DFT results

Ga7RhTi8F48 (space group P-1, No. 2) | r²SCAN+U | volumetric mass density 3.92 g/cc | formation energy with respect to competing phases 35 meV atom⁻¹
wurtz-kesterite Li2ZnSnS4 | r2SCAN | volumetric mass density 3.16 g/cc | formation energy with respect to competing phases -18 meV atom⁻¹ | cohesive energy of the solid 3.52 eV/atom; vs experimental value: Li2ZnSnS4 (phase not stated): density 3.173 g/cm³ (calculated from X-ray cell)
AlTi15N16 (space group Im-3m, No. 229) | r2SCAN | volumetric mass density 5.34 g/cc | formation energy with respect to competing phases 29 meV atom⁻¹ | cohesive energy of the solid 6.60 eV/atom | density of states at the Fermi energy 0.34 per eV per atom
NbMn2 (space group P6_3/mmc, No. 194) | r2SCAN | volumetric mass density 7.65 g/cc | formation energy with respect to competing phases -38 meV atom⁻¹ | cohesive energy of the solid 4.35 eV/atom | density of states at the Fermi energy 0.78 per eV per atom
Hf2MoIn (space group P4/mmm, No. 123) | r2SCAN | volumetric mass density 11.81 g/cc | formation energy with respect to competing phases -71 meV atom⁻¹ | density of states at the Fermi energy 0.50 per eV per atom
Ca23AgHf4O32 (space group P2/m, No. 10) | r2SCAN | volumetric mass density 4.34 g/cc | formation energy with respect to competing phases 27 meV atom⁻¹ | cohesive energy of the solid 6.02 eV/atom
Hf4Os7Ge6 (space group Im-3m, No. 229) | r2SCAN | volumetric mass density 15.33 g/cc | formation energy with respect to competing phases -7 meV atom⁻¹ | cohesive energy of the solid 6.69 eV/atom
Ba4TeSCl4 (space group Pmn21), no spin | r2SCAN | volumetric mass density 4.10 g/cc | cohesive energy of the solid 4.44 eV/atom
rhombohedral BiAlO3 | r2SCAN | volumetric mass density 8.49 g/cc | formation energy with respect to competing phases 52 meV atom⁻¹ | cohesive energy of the solid 5.13 eV/atom; vs experimental value: density 8.201 g/cm³ (perovskite, from unit-cell volume)
Ho3GeSi4 (space group P-62c, No. 190) | PBEsol | volumetric mass density 7.39 g/cc | formation energy with respect to competing phases 12 meV atom⁻¹ | density of states at the Fermi energy 0.25 per eV per atom
ordered Ga0.5Al0.5P (space group P-4m2, No. 115) | r2SCAN | volumetric mass density 3.23 g/cc | formation energy with respect to competing phases 4 meV atom⁻¹ | cohesive energy of the solid 3.94 eV/atom
delta-Y2S3 (space group P21/m) | r2SCAN | volumetric mass density 3.80 g/cc | formation energy with respect to competing phases 9 meV atom⁻¹ | cohesive energy of the solid 5.82 eV/atom; vs experimental value: density 3.87 g/cm³ (monoclinic, theoretical density), cohesive energy 5.91 eV per atom (heats of formation)
Y3TaO7 (space group C222_1, No. 20) | r²SCAN+rVV10 | volumetric mass density 6.42 g/cc | formation energy with respect to competing phases -14 meV atom⁻¹ | cohesive energy of the solid 7.53 eV/atom
CaNiIr (space group Imma) | r2SCAN | volumetric mass density 9.84 g/cc | formation energy with respect to competing phases 20 meV atom⁻¹ | cohesive energy of the solid 5.02 eV/atom | density of states at the Fermi energy 0.65 per eV per atom
Y2Mg2Os (space group I4/mmm, No. 139) | r²SCAN+rVV10 | volumetric mass density 5.84 g/cc | formation energy with respect to competing phases 4 meV atom⁻¹ | cohesive energy of the solid 4.35 eV/atom | density of states at the Fermi energy 0.43 per eV per atom
Ba2PtSn6 (space group P-3m1, No. 164) | r²SCAN+rVV10 | volumetric mass density 7.70 g/cc | formation energy with respect to competing phases 49 meV atom⁻¹ | cohesive energy of the solid 4.10 eV/atom | density of states at the Fermi energy 0.41 per eV per atom
SrAl2O4 (space group P6322) | r²SCAN+rVV10 | volumetric mass density 3.53 g/cc | formation energy with respect to competing phases 47 meV atom⁻¹ | cohesive energy of the solid 6.29 eV/atom
cubic zirconium monoboride, spin-unpolarized | r2SCAN | volumetric mass density 5.72 g/cc | cohesive energy of the solid 6.37 eV/atom | density of states at the Fermi energy 0.551 per eV per atom; vs experimental value: ZrB (cubic, Fm-3m): density 6.48 g/cm³ (theoretical density)
MnFe4Si3 (space group Amm2, No. 38) | r2SCAN | volumetric mass density 6.46 g/cc | formation energy with respect to competing phases 11 meV atom⁻¹ | cohesive energy of the solid 4.76 eV/atom | density of states at the Fermi energy 0.45 per eV per atom
magnesium tantalate (space group Pbcn, No. 60) | r2SCAN | volumetric mass density 7.84 g/cc | formation energy with respect to competing phases -47 meV atom⁻¹ | cohesive energy of the solid 6.99 eV/atom
Nb5W3 (space group R3m) | r2SCAN | volumetric mass density 12.39 g/cc | formation energy with respect to competing phases 8 meV atom⁻¹ | cohesive energy of the solid 7.03 eV/atom | density of states at the Fermi energy 0.87 per eV per atom
AgAl5Te8 (space group P-42m, No. 111) | r²SCAN+rVV10 | volumetric mass density 4.81 g/cc | formation energy with respect to competing phases 9 meV atom⁻¹ | cohesive energy of the solid 3.46 eV/atom
Sr3Au4Al4 (space group Immm, No. 71) | r2SCAN | volumetric mass density 7.86 g/cc | formation energy with respect to competing phases 14 meV atom⁻¹ | cohesive energy of the solid 3.72 eV/atom | density of states at the Fermi energy 0.41 per eV per atom
CsSrFe4As4 (space group P4/mmm) | r2SCAN | volumetric mass density 5.59 g/cc | formation energy with respect to competing phases 23 meV atom⁻¹ | cohesive energy of the solid 3.76 eV/atom | density of states at the Fermi energy 0.57 per eV per atom